| formula | case | method | electron affinity [eV] |
|---|---|---|---|
| antifluorite Li2O | (311) face, 9.7 Å thick | r2SCAN | 1.25 |